Simulation summary

compound	symmetry	method	remark	K/μ	longitudinal elastic wave velocity (vl) [km s⁻¹]	vt [km s⁻¹]	Debye-averaged speed of sound [km s⁻¹]	Debye temperature [K]	minimum lattice thermal conductivity κ_min [W/m-K]
Gd6Co2Al	Immm	DFT (r2SCAN)	metallic, and in good metals electrons carry most of the heat	1.97	3.21	1.77	1.97	198	0.43